monoclinic HfO₂ [P2₁/c], nearest-neighbor Sc_Hf–Si_Hf pair, charge state -1 by DFT-r2SCAN => QTAIM charge of a single O atom 3.1 Å away from the defect centre -1.30 e, QTAIM charge of a single O atom 3.3 Å away from the defect centre -1.36 e, QTAIM charge of a single O atom 3.6 Å away from the defect centre -1.31 e, QTAIM charge of a single O atom 3.7 Å away from the defect centre -1.35 e, QTAIM charge of a single Hf atom 3.7 Å away from the defect centre 2.63 e, QTAIM charge of a single O atom 3.9 Å away from the defect centre -1.29 e
alpha-Al₂O₃, nearest-neighbor F_O–Y_Al pair, charge state -1 by DFT-r2SCAN => QTAIM charge of a single O atom 2.7 Å away from the defect centre -1.67 e, QTAIM charge of a single O atom 2.8 Å away from the defect centre -1.66 e, QTAIM charge of a single Al atom 3.0 Å away from the defect centre 2.51 e, O Bader charge averaged over 2 atoms of the type with the lower signed value among 2 types 3.1 Å from the defect center -1.71 e, Bader charge of one O atom 3.1 Å from the defect center (higher value of the 2 types at that distance) -1.62 e, ⟨q_Bader⟩ over 2 O atoms at 3.2 Å from the defect centre -1.69 e